Computed values

Q: What does r2SCAN+U give for SrFe₂(P₂O₇)₂ (space group #2)?
A: The elastic constant (C44) is 55.2 GPa, the elastic constant (C55) is 57.8 GPa, the elastic constant (C66) is 33.4 GPa, the elastic constant (C14) is 3.1 GPa, the elastic constant (C15) is -17.2 GPa and the elastic constant (C16) is 17.1 GPa.

Q: What does r2SCAN meta-GGA give for La₆RhPd₅ (space group #71)?
A: The absorption of a small sphere in water (400 to 700 nm) is 18 μm²/μm³ and the absorption of a small sphere in water (700 to 1350 nm) is 8.3 μm²/μm³.

Task: estimate the r2SCAN+rVV10 result for HgCd₂SeS₂ (space group #36).
Answer: electron mass (along c) 0.10 m_e, electron mass (along a) 0.10 m_e and electron mass (along b) 0.11 m_e

Task: estimate the r2SCAN+rVV10 result for C₆H₆BrN₅ (space group #4).
Answer: energy above hull 274 meV/atom, cohesive energy 4.76 eV/atom and density 1.90 g/cm³

Task: estimate the r2SCAN meta-GGA result for ZrV₂Fe₉ (space group #166).
Answer: quadrupole coupling size (V) 1.38 MHz and highest NQR line (V) 0.296 MHz

Task: estimate the r2SCAN meta-GGA result for Y2NbRh5Ga2 (space group P4/mbm).
Answer: reflectance (450 nm) 47 %, reflectance (550 nm) 50 %, reflectance (633 nm) 53 % and reflectance (650 nm) 54 %

Task: estimate the r2SCAN meta-GGA result for PtIn₃Ga₃Ge₂ (space group #189).
Answer: mean Bader basin volume (Pt) 23.3 Å³, mean Bader basin volume (In) 20.8 Å³, mean Bader basin volume (Ga) 16.4 Å³ and mean Bader basin volume (Ge) 22.4 Å³

Task: estimate the r2SCAN meta-GGA result for Na2HgPb (space group Cmcm).
Answer: colour CIELAB (L*) 83, colour CIELAB (a*) 2, colour CIELAB (b*) 3 and colour CIELAB (C*) 4

Q: What does r2SCAN meta-GGA give for Mg3BN3 (space group P63/mmc)?
A: The hole mass (in the ab plane) is 2.2 m_e.

Task: estimate the r2SCAN meta-GGA result for Na3PaNp3S8 (space group R-3m).
Answer: electron mass (in the ab plane) 2.3 m_e and electron mass (along c) 1.3 m_e

Task: estimate the r2SCAN meta-GGA result for Ca₂CdN₂ (space group #139).
Answer: distance to the next valence band 0.00 eV

Q: What does r2SCAN meta-GGA give for Ti₂NiPtSn₂ (space group #6)?
A: The formation energy is -0.74 eV per atom.